Computed values

surface reaction Al(N(CH₃)₂)(C5H5)(ad) → Al(N(CH₃)₂)(ad) + C5H5(ad) on Al-terminated Ni₂Al₃ (10-11); r²SCAN+rVV10//rev-vdW-DF2 (remark: the same calculation in rev-vdW-DF2 missed its lab check); activation energy from the adsorbed reactant 0.70 eV
amorphous ternary oxide containing indium and gallium in a mole ratio of 2 to 1, O atom (bonded to 3 In and 1 Ga; 3.90 Å from the defect) at interstitial H (charge -1; as a hydroxyl; nearest metals In at 2.6 Å, In at 2.6 Å, In at 2.8 Å, In at 2.9 Å and In at 3.3 Å); DFT-r2SCAN (remark: such values missed their lab check; a learned potential made the glass; metals trap two of the electrons, and in HSE06 such forms are almost never as stable as charge +1); oxygen-17 quadrupolar coupling C_Q -0.95 MHz; quadrupole asymmetry parameter η 0.49
HfC (Fm-3m), vacancy-mediated migration of Sb, C-site substitutional–vacancy pair, vacancy also on the C site; PBEsol on r²SCAN geometries (remark: the same calculation in r2SCAN missed its lab check); activation energy for diffusion with a frozen-in vacancy concentration 3.65 eV
Nb self-diffusion along the Σ5 (210)[001] symmetric tilt grain boundary in bcc Nb; DFT-r2SCAN (remark: this method missed its lab check); total activation energy for diffusion along [001] 0.66 eV
HfZrO₄ (Pc), substitutional Sr on the Hf site adjacent to substitutional Ta on the Hf site, polar orthorhombic phase, Hf and Zr in alternate (001) planes, charge 0, spin 1/2, about C1 symmetry, nucleus: Sr with 8 O at 2.32 to 3.05 Å, part of the defect, 2.33 Å from the atom with the most spin; DD-PBE0 on HSE06 geometries (remark: this charge is never the stable one; the sign means little, as η is near 1); ⁸⁷Sr quadrupolar coupling constant CQ -40.3 MHz
dissociation of adsorbed CH₃CH₂OH into adsorbed CH₃CH₂O and H on CH₂CHCH₂-precovered Ir(111) (2.9 CH₂CHCH₂ per nm²), in-plane cell area 1.03 nm²; harmonic transition-state theory on optB88-vdW//rev-vdW-DF2 (remark: the same calculation in rev-vdW-DF2 missed its lab check on clean surfaces' barriers; the layer rearranges into a higher form than its reference, and a lower one may exist); log10(k_rev/s⁻¹) at 300 °C, per site at unit coverages 7.8
SiO₂(101) (α-cristobalite, 4.9 single silanols/nm²), band of the antisymmetric N-C stretch of CH3 bonded to N (3 modes per cell) at the reacting site after the step Mg-O-H* + Hf(NMe2)4 → Mg-O-Hf(NMe2)3* + HNMe2 (earlier: MgCp2 binds at O-H and loses Cp as CpH, then H2O replaces the grafted group's Cp with OH, releasing CpH), in-plane cell area of 1.6 nm²; rev-vdW-DF2 (remark: such values missed their lab check in r2SCAN+rVV10; the product may have lower forms); intensity-weighted mean harmonic frequency 1139 cm⁻¹
the reaction AlH(N(CH3)3)* → AlH* + N(CH3)3* on Al/Ru-terminated RuAl(110); optB88-vdW//rev-vdW-DF2 (remark: the same calculation in rev-vdW-DF2 missed its lab check); activation energy from the adsorbed reactant 1.03 eV
an N vacancy with added 2 H near the interface of Si3N4 on the polar faces of Al0.25Ga0.75N, 1.2 Å into the amorphous Si3N4 from interface 1, the metal face, (0001), of Al0.25Ga0.75N against Si3N4; DFT-r2SCAN (remark: one site in one model; not checked against measurements); binding energy (positive if bound) relative to 2 separate atoms of interstitial H 5.7 Å into the amorphous Si3N4 (Fermi level at mid-gap of Al0.25Ga0.75N) 0.70 eV
the gas-phase ligand exchange Pt(CH3)2(cod) + GeH4 → PtH(CH3)(cod) + GeH3CH3, cod: 1,5-cyclooctadiene; r²SCAN-D4//ωB97X-D3(BJ) (remark: not checked against measurements); heat of reaction ΔH at 298 K -20.9 kJ mol⁻¹
amorphous In-Ga-Zn oxide (In:Ga:Zn = 3:2:1), O atom (bonded to 2 In and 1 Zn at 1.88 to 2.07 Å), defect-free, quenched sample 4; LAK on r²SCAN geometries (remark: such values missed their lab check; a learned potential made the glass); oxygen-17 quadrupolar coupling C_Q 5.58 MHz
the gas-phase reaction Hf(N(CH3)2)3Cp + cyclo[NHSiH2NHSiH2] → Hf(NHSiH2NHSiH2(cyclo[CHCHCHCHCH]))(N(CH3)2)3, second reactant: a molecular model of a silazane ring of two Si; surface modeled: silicon nitride; ωB97X-D3(BJ); R_Hf–C (reacting bond in reactant 1) 2.51 Å; Mayer's bond order for the reacting hafnium-carbon bond in the first-listed reactant 1.60; Hf partial charge in the first reactant (Hirshfeld scheme) 0.63 e
reaction Ni(cyclo[CCHCHCHCH])* → Ni* + cyclo[CCHCHCHCH]* on Ni-terminated δ-Ni2Si(100) (axes b < a < c); harmonic transition-state theory on r²SCAN+rVV10//rev-vdW-DF2 (remark: the same calculation in rev-vdW-DF2 missed its lab check on barriers; an adsorbate's ring lies on the surface, and has nearly left its metal; the saddle has no imaginary mode on a rigid slab); log10 of the forward rate constant in s⁻¹ at 200 °C 4.0; log10 of the forward rate constant in s⁻¹ at 300 °C 5.4; log10 of the forward rate constant in s⁻¹ at 400 °C 6.5
bare (001)-oriented monoclinic ZrO₂ surface, ordered monolayer of the carboxylic acid C11H5F17O2 (R-COOH → RCOO* + H*, R = 1H,1H,2H,2H-perfluorodecyl, H* on a surface anion), 3.73 molecules/nm², 1 per cell; rev-vdW-DF2 (remark: not checked against measurements; the surface may rebuild to a lower form; includes a rearrangement of the surface); reaction energy per molecule relative to the uncoated surface and gas-phase molecules (negative = favorable) -2.89 eV; grafting energy per unit area from the vapour onto the ungrafted surface (negative = favourable) -10.8 eV/nm²
rocksalt MgO, substitutional Ga on the Mg site adjacent to substitutional Sc on the Mg site, charge +1, spin 1/2, about C2v symmetry, nucleus: Sc with 6 O at 2.09 to 2.12 Å, part of the defect, 3.07 Å from the atom with the most spin; r²SCAN on HSE06 geometries (remark: this charge is never the stable one); Voronoi atomic spin population ρ 0.000 electrons
amorphous In-Ga-Zn oxide (In:Ga:Zn = 3:1:2), O atom (neighbours Zn at 1.97 Å (which has 4 O), In at 2.10 Å (6 O), In at 2.19 Å (4 O), In at 2.42 Å (7 O); 3.58 Å from the defect) at an O vacancy (charge 0; the missing O was bonded to 3 In and 1 Ga; nearest metals In at 1.9 Å, In at 2.1 Å, In at 2.3 Å, Ga at 2.9 Å and Zn at 3.3 Å), 1 eV broadening, energy scale calibrated to ZnO's measured peak; r²SCAN with half a core hole (remark: such values missed their lab check; a learned potential made the glass); oxygen K-edge photoabsorption onset (defined by σ reaching 0.25 Mb) 530.90 eV; O K-edge absorption centroid position in the 528–548 eV window 538.44 eV; X-ray absorption peak energy Ep (O K edge, 1st of 4 peaks) 533.7 eV; hν at the 2nd of 4 O K-edge absorption maxima 536.7 eV; photon energy at the 3rd of 4 O K-edge absorption maxima 541.6 eV; O K-edge NEXAFS peak position (4th of 4) 546.8 eV
dissociation of adsorbed O₃ into adsorbed O₂ and O on C₂H₅-precovered Ru(0001) (2.9 C₂H₅ per nm²), in-plane cell area 1.02 nm²; harmonic transition-state theory on rev-vdW-DF2 (remark: this method missed its lab check on clean surfaces' barriers; an adsorbed state may be short-lived; it may split as it lands; the layer rearranges into a higher form than its reference, and a lower one may exist; the search may have missed a lower arrangement of the layer; no saddle, as the path falls straight to the products; may be too fast, as any rise to the separated fragments isn't counted; a reactant or product has no intact minimum); log10(k_rev/s⁻¹) at 300 °C, per site at unit coverages -17.1
TS geometry for migration of atomic oxygen into W(100), 1.2 O atoms per nm², between the lowest-energy site up to 2.15 Å below the surface and the lowest-energy site 2.15–4.3 Å below it; rev-vdW-DF2; vibrational wavenumber of O in the frozen host (lower of two modes normal to the path) 306 cm⁻¹; ν⊥(O) (higher of two modes perpendicular to the path, fixed host) 820 cm⁻¹
ordinary near-interfacial Ge-Ge bond in atomistic model 2 of GeO₂ on a Ge(001) substrate, 0.0 Å into the Ge from interface 1, total charge 0, reaction: Ge-Ge + HF → Ge-F + H-Ge; r²SCAN + harmonic transition-state theory (remark: one path at one site in one model; may include a change elsewhere in the stack; only H's modes are counted; no tunnelling; not checked against measurements); deuterium kinetic isotope effect (kH/kD) on the forward rate constant at 125 °C 4.0; deuterium kinetic isotope effect (kH/kD) on the forward rate constant at 400 °C 2.3
surface reaction Ti(CH₃)_ads → Ti(CH₂)_ads + H_ads on C54-type TiSi₂(131) terminated by both Si and Ti atoms (axis convention a < b < c); RPBE//rev-vdW-DF2; activation energy from the adsorbed reactant 1.11 eV
initially bare CoSi2(111), ending in a Si-Co-Si trilayer, after adsorbing 12.8 O per nm², reaction H2O(g) → O(surface) + H2(g), 1.10 nm² cell; rev-vdW-DF2//r²SCAN+rVV10 (remark: not checked against measurements; a rebuilt layer, which a real surface needn't reach); ΔEr averaged over coverage from 0 to this value -1.51 eV
(2×1)-O phase on Mo(110), with half a monolayer of O in threefold hollow sites, one impact of a neutral 50 eV Ar atom, incident 75° off normal, on a line 1.77 Å from O 1.1 Å above the top and 0.94 Å from O 1.1 Å above the top, slab at 0 K, depth measured down from the highest host atom, negative above it; r²SCAN molecular dynamics (remark: one trajectory, not a mean); slab kinetic energy at 153.8 fs 2.05 eV; slab kinetic energy at 196.4 fs 2.86 eV
monoclinic HfO₂, substitutional Sn on the Hf site adjacent to an interstitial H atom, overall spin moment 0 μB when the defect charge is -1, 1 μB when it is -2, metastable arrangement when it is -1; DFT-r2SCAN (remark: one charge is never the lowest (negative U); the pair isn't bound at some charges; such energies were too low in their lab check); vertical electron photoionization energy of the defect in charge state -2 1.69 eV
bare (110)-oriented In₀.₅Ga₀.₅As substrate, etch step *In + *AsH2 + HF(g) → *In-F + AsH3(g) (HF turning AsH2 into AsH3, with its F going to In; once the site has reacted with 2 HF), simulation cell of 1.46 nm²; r²SCAN+rVV10 (remark: not checked against measurements; a higher saddle may lie on the way; the alloy is an ordered stand-in; the barrier may be largely the molecule's release from another site; the saddle covers only a later part of the step; the saddle covers only part of the step); activation energy of the reverse reaction starting from the adsorbed products 0.82 eV